Sc2H2IBr3 [P3m1, no. 156] by HSE06+D3(BJ) -> calculated VBM–CBM gap 3.06 eV